TiZrCN [P4/mmm], Pb substituting for Ti, 1 in 8; PBEsol; density of states within about 0.4 eV of the Fermi level: 0.324 states/eV per atom